Calculated properties

Within r2SCAN+D3(BJ), GeInS<sub>3</sub> (space group #162) is found to have a volume of 22.8 Å³/atom.